compound; symmetry; method; result
FeTaTe₃; No. 11; r²SCAN+rVV10; "average self-force constant of Fe 133 N/m; average self-force constant of Ta 177 N/m; average self-force constant of Te 124 N/m"
Cu₂ZnSiTe₂Se₂; No. 42; r²SCAN; "average self-force constant of Cu 69 N/m; average self-force constant of Zn 77 N/m; average self-force constant of Si 187 N/m; average self-force constant of Te 144 N/m; average self-force constant of Se 131 N/m"